First-principles data

Crystal; Space group; Theory; Energy of formation [eV per atom]
C12H32Br2CoO10; P-1, #2; r²SCAN+rVV10; -0.51